[GGA-PBEsol] Sc4InBN6 [P3m1, trigonal]: volume = 13.2 Å³ per atom
[GGA-PBEsol] Sr2ZrTiO6 [Pmm2, orthorhombic]: volume = 13.1 Å³ per atom